Calculated properties

Within r2SCAN+rVV10, a C atom (in a molecule with no bond to the surface; bonded to H, 2 C and Ir; C-C 1.43 to 1.52 Å, C-Ir 2.12 Å; one of 4 alike) of intact adsorbed (1,5-cyclooctadiene)(ethylcyclopentadienyl)iridium on silanol-terminated SiO₂ (α-cristobalite, (101) face) with 4.9 single ≡Si–OH sites per nm² (coverage 0.61 per nm²) is found to have a bond length C-H of 1.09 Å and a height above the adsorbate-free surface's top heavy atom of 3.0 Å.